First-principles data

* InGaZnO₄ (No. 10), Li–N complex (Li(Zn)–N(O)), Ga and Zn ordered in rows, charge -1, spin 1/2, on the O site with 2 Ga and 2 Zn at a mean 2.03 Å, about Cs symmetry, nucleus: Zn with 1 N at 1.96 Å and 3 O at 1.98 to 2.05 Å, 1.96 Å from the atom with the most spin: r²SCAN on HSE06 geometries quadrupole coupling eQVzz/h of ⁶⁷Zn -15.8 MHz, net spin on the atom (in its Voronoi cell) 0.004 electrons
* α-quartz SiO₂(0001) at a coverage of 9.7 F nm⁻², etch step (*O)SiF3 + HF(g) → *OH + SiF4(g) (HF breaking the last Si-O back bond; once the site has reacted with 1 HF), 1.44 nm² slab model: HSE06-D3(BJ)//r²SCAN+rVV10 (remark: one edge is a state of the slab's back) lowest unoccupied level of the slab (after the step, with any gaseous product gone, relative to vacuum) -2.44 eV